Computed values

* tin disulfide (SnS₂) in Fd3̄m, (001) facet, 5.3 Å thick film: r²SCAN mean NN distance 2.474 Å, geometric slab thickness excluding atomic radii 2.965 Å, separation of the closest pair of atoms 2.459 Å
* Sn₂Ge₂SeTe₃ in Pm, free-standing 2D crystal, 2-layer-thick film: rev-vdW-DF2 mean NN distance 2.801 Å, thickness excluding van der Waals radii 20.63 Å, avg. interlayer spacing 11.88 Å
* WAl₁₂ (001) in Im3̄, 3.8 Å thick film: PBE mean NN distance 2.689 Å, geometric slab thickness excluding atomic radii 2.730 Å, separation of the closest pair of atoms 2.680 Å
* Ti₃CN₂ (100) in C2/m, 13.5 Å thick film: r²SCAN mean NN distance 2.064 Å, geometric slab thickness excluding atomic radii 12.10 Å, separation of the closest pair of atoms 1.987 Å
* HfSnSe₄ (001) in I4₁/a, 3.4 Å thick film: PBEsol mean NN distance 2.592 Å, geometric slab thickness excluding atomic radii 2.613 Å, separation of the closest pair of atoms 2.573 Å
* wurtzite InN in P63mc, (10-10) surface, 12.3 Å film: r²SCAN mean NN distance 2.112 Å, geometric slab thickness excluding atomic radii 10.23 Å, separation of the closest pair of atoms 2.041 Å
* hexagonal niobium diboride (112̄0), 9.3 Å thick film: PBEsol mean NN distance 1.975 Å, geometric slab thickness excluding atomic radii 7.723 Å, separation of the closest pair of atoms 1.730 Å
* Cs2S3 in Cmc21, (100) surface, 11.4 Å film: PBEsol mean NN distance 2.594 Å, geometric slab thickness excluding atomic radii 10.64 Å, separation of the closest pair of atoms 2.062 Å
* InGaAl₂N₄ (100) in I4̄, 9.2 Å thick film: PBE mean NN distance 1.885 Å, geometric slab thickness excluding atomic radii 8.392 Å, separation of the closest pair of atoms 1.489 Å
* HfZrS2Te2 in Pm, sheet, 2 layers: PBE+D3(BJ) mean NN distance 2.648 Å, thickness excluding van der Waals radii 9.518 Å, avg. interlayer spacing 6.261 Å
* NbTiN₂ (112̄0) in P3m1, 9.6 Å thick film: PBE mean NN distance 1.957 Å, geometric slab thickness excluding atomic radii 8.165 Å, separation of the closest pair of atoms 1.901 Å
* TiMoC₂ (101̄0) in R3̄m, 5.3 Å thick film: PBE mean NN distance 1.990 Å, geometric slab thickness excluding atomic radii 4.330 Å, separation of the closest pair of atoms 1.918 Å
* monoclinic aluminum niobate (100), 11.7 Å thick film: PBE mean NN distance 1.871 Å, geometric slab thickness excluding atomic radii 10.25 Å, separation of the closest pair of atoms 1.786 Å
* YNbPd, (110)-cut slab, roughly 9 Å in thickness, outermost Pd sites occupied by Au: PBEsol mean NN distance 2.732 Å, thickness excluding van der Waals radii 7.658 Å, separation between a replacement atom and the closest atom in the rest of the thin film 2.732 Å
* tetragonal zircon bismuth vanadate (110) in I4₁/amd, 7.7 Å thick film: r²SCAN mean NN distance 1.818 Å, geometric slab thickness excluding atomic radii 7.002 Å, separation of the closest pair of atoms 1.670 Å
* LiInF4 in Pbcn, (010) surface, 11.7 Å film: PBEsol mean NN distance 1.958 Å, geometric slab thickness excluding atomic radii 10.47 Å, separation of the closest pair of atoms 1.883 Å
* lithium tantalate (LiTaO₃) in Cmcm, (010) facet, 3.8 Å thick film: PBEsol mean NN distance 1.888 Å, geometric slab thickness excluding atomic radii 2.301 Å, separation of the closest pair of atoms 1.819 Å
* CdHgSSe (112̄0) in R3m, 6.5 Å thick film: PBE mean NN distance 2.556 Å, geometric slab thickness excluding atomic radii 4.726 Å, separation of the closest pair of atoms 2.503 Å
* SnGe₂SeTe₂ (010) in Cm, 6.3 Å thick film: PBEsol mean NN distance 2.652 Å, geometric slab thickness excluding atomic radii 4.343 Å, separation of the closest pair of atoms 2.350 Å
* Sc₂VN₃ (101̄0) in P3̄m1, 10.7 Å thick film: PBE mean NN distance 2.065 Å, geometric slab thickness excluding atomic radii 9.531 Å, separation of the closest pair of atoms 1.856 Å
* iron platinum (FePt), (110)-cut slab, roughly 8 Å in thickness, outermost Fe sites occupied by Mn: PBEsol mean NN distance 2.645 Å, thickness excluding van der Waals radii 5.932 Å, separation between a replacement atom and the closest atom in the rest of the thin film 2.660 Å
* HfZrN2Cl2 in R3m, sheet, 2 layers: PBE+D3(BJ) mean NN distance 2.326 Å, thickness excluding van der Waals radii 15.43 Å, avg. interlayer spacing 9.201 Å
* AgAl (112̄0) in P6̄m2, 4.4 Å thick film: PBEsol mean NN distance 2.625 Å, geometric slab thickness excluding atomic radii 2.880 Å, separation of the closest pair of atoms 2.620 Å
* SnPbS₂ (110) in P4/mmm, 5.9 Å thick film: PBEsol mean NN distance 2.592 Å, geometric slab thickness excluding atomic radii 2.952 Å, separation of the closest pair of atoms 2.537 Å